First-principles data

crystal, space group, theory, result
Pu2PTe, R-3m, PBE, density 9.92 g/cm³; energy above the convex hull of competing phases 2 meV atom⁻¹; cohesive energy 4.31 eV/atom; N(E_F) 3.17 per eV per atom
Cs3Sb7, Cm, HSEsol, magnetization M 0.00 μB/atom